r²SCAN gives Pt3Zn4 (R-3m) a shear modulus of 35.0 GPa, a modulus of elasticity in tension of 97.6 GPa, a Poisson coefficient of 0.40, a mass per unit volume of 13.1 g/cm³, a bulk modulus of 155 GPa and an elastic anisotropy (universal index) of 1.0.
r²SCAN+rVV10 predicts that BiSn2S4 (R-3m) has a ρλ along the worst axis of 25.9 ×10⁻¹⁶ Ω m².
r²SCAN gives Rb2ZrW3O12 (C2) a bandgap (r2SCAN, SOC not included) of 3.40 eV.
r²SCAN gives cubic potassium perchlorate (F-43m) an average electron effective mass of 0.63 m0.
r²SCAN gives Ti6C4As (Cmcm) a R(450 nm) of 47 %, a R(550 nm) of 47 %, a R(633 nm) of 47 % and a R(650 nm) of 48 %.
r²SCAN gives SrMgAu2Al2 (P-3m1) a real part of the relative permittivity at 633 nm of -4.1 and an imaginary part of the dielectric function at 633 nm of 21.
r²SCAN predicts that Ca2(O2)F5 (Cmmm) has a depth of the other spin channel's band edge below the valence band maximum of 0.07 eV and an energy separation between the spin-up and spin-down conduction band minima of 0.97 eV.
r²SCAN gives Ag5Au4Zn (P-1) an EFG Vzz (Zn) of 1.50 ×10²¹ V/m², an electric field gradient asymmetry η at the zinc nucleus of 0.45, a modulus of the zinc nuclear quadrupole coupling e²Qq/h of 4.42 MHz and a highest zero-field quadrupole resonance frequency of the Zn nuclei of 1.28 MHz.
r²SCAN+U gives Rb3CdNi2F9 (P-3m1) a net magnetization of 0.00 Bohr magnetons per atom.
HSE06 gives Rb2Zn5Sb4 (Cmcm) a calculated smallest valence-to-conduction band separation at the same k-point of 0.71 eV and a calculated electronic band gap Eg with SOC included of 0.00 eV.
r²SCAN+rVV10 gives K3Sc2SbTe6 (C2/m) an average electron effective mass of 2.70 m0.
r²SCAN gives Na2CeUS4 (P2/m) a spontaneous magnetization of 0.24 T.